Cu2RuTi [P4/mmm, No. 123] | r2SCAN | phonon contribution to the basal-plane electrical resistivity at 300 K 15.29 μΩ·cm | e-ph resistivity at 300 K (I ∥ c) 12.13 μΩ·cm | electron-phonon coupling parameter 0.090 | electron mean free path at 300 K 28.16 nm
ordered Hf0.5Ti0.5B2 [Immm, No. 71] | MACE-MPA-0 (machine-learned potential) (remark: without LO-TO splitting) | maximum zone-center phonon frequency (no LO-TO splitting) 794 cm^-1